Simulation summary

Task: estimate the HSE06 on r2SCAN geometries result for a Ga atom (bonded to 4 O at 1.82 to 1.90 Å) in amorphous InGaZnO_x (In/Ga/Zn molar ratio 3/1/2) (non-defective cell, melt-quench realization 3) (remark: such values missed their lab check; a learned potential made the glass).
Answer: C_Q(⁷¹Ga) -9.7 MHz

Q: What does LAK on r2SCAN geometries give for a Ga atom (bonded to 5 O; to 4 O without the defect; 3.75 Å from the defect) at interstitial H (charge -1; as a hydroxyl; nearest metals Zn at 2.6 Å, In at 2.7 Å, In at 2.7 Å, Ga at 3.0 Å and Ga at 3.3 Å) in amorphous InGaZnO4 of low density (5.24 g/cm³) (remark: such values missed their lab check; a learned potential made the glass; metals trap two of the electrons, and in HSE06 such forms are almost never as stable as charge +1; includes a lasting rearrangement of the glass)?
A: The C_Q(⁷¹Ga) is 16.2 MHz.

Task: estimate the HSE06 on r2SCAN geometries result for a Ga atom (bonded to 4 O at 1.82 to 1.86 Å) in amorphous In-Ga-Zn oxide (In:Ga:Zn = 2:1:1) (defect-free, quenched sample 1) (remark: such values missed their lab check; a learned potential made the glass).
Answer: C_Q(⁷¹Ga) -15.6 MHz

Task: estimate the HSE06 on r2SCAN geometries result for a Ga atom (bonded to 4 O at 1.81 to 1.90 Å) in amorphous InGaZnO_x (In/Ga/Zn molar ratio 1/4/1) (non-defective cell, melt-quench realization 1) (remark: such values missed their lab check; a learned potential made the glass).
Answer: C_Q(⁷¹Ga) 16.0 MHz

Q: What does LAK on r2SCAN geometries give for a Ga atom (bonded to 4 O at 1.83 to 1.91 Å) (the higher in coupling of 2 such) in amorphous InGaZnO_x (In/Ga/Zn molar ratio 1/2/1) (non-defective cell, melt-quench realization 3) (remark: such values missed their lab check; a learned potential made the glass)?
A: The C_Q(⁷¹Ga) is 22.4 MHz.

Task: estimate the r2SCAN meta-GGA result for a Ga atom (bonded to 6 O; 3.27 Å from the defect) at an O vacancy holding two H (charge +2; as one H on metal and a hydroxyl; the missing O was bonded to 3 Ga; nearest metals Ga at 1.8 Å, Ga at 1.8 Å, Ga at 2.6 Å, Ga at 3.1 Å and Ga at 3.5 Å) in Ga2O3 (amorphous) (remark: such values missed their lab check; a learned potential made the glass).
Answer: C_Q(⁷¹Ga) 7.3 MHz and electric field gradient asymmetry parameter 0.39

Task: estimate the r2SCAN meta-GGA result for a Ga atom (bonded to 4 O at 1.81 to 1.92 Å) in amorphous InGaZnO_x (In/Ga/Zn molar ratio 1/1/2) (non-defective cell, melt-quench realization 4) (remark: such values missed their lab check; a learned potential made the glass).
Answer: C_Q(⁷¹Ga) 26.9 MHz and electric field gradient asymmetry parameter 0.35

Q: What does LAK on r2SCAN geometries give for a Ga atom (bonded to 4 O at 1.79 to 1.93 Å) in amorphous InGaZnO_x (In/Ga/Zn molar ratio 1/3/6) (non-defective cell, melt-quench realization 2) (remark: such values missed their lab check; a learned potential made the glass; the sign means little, as η is near 1)?
A: The C_Q(⁷¹Ga) is 25.7 MHz.